First-principles data

Mn$_{3}$P (I-4, tetragonal) | r²SCAN | magnetization M 0.00 Bohr magnetons per atom
In$_{4}$SnTe$_{7}$ (Pmn2$_{1}$, orthorhombic) | r²SCAN+rVV10 | magnetization M 0.00 Bohr magnetons per atom
ScZn2Ge (P4/mmm) | r²SCAN | magnetization M 0.00 Bohr magnetons per atom
BiTi2O2 (I4/mmm) | r²SCAN | magnetization M 0.00 Bohr magnetons per atom
Sr$_{4}$Rh (Cmce, orthorhombic) | r²SCAN+rVV10 | magnetization M 0.00 Bohr magnetons per atom
TmMn$_{2}$O$_{5}$ (Pbam, orthorhombic) | r²SCAN (remark: 4f moments left out) | magnetization M 0.00 Bohr magnetons per atom
Hg$_{3}$BeS$_{4}$ (I-42m, tetragonal) | r²SCAN | magnetization M 0.00 Bohr magnetons per atom
Y$_{3}$Ag$_{3}$Al$_{8}$ (Immm, orthorhombic) | r²SCAN | magnetization M 0.00 Bohr magnetons per atom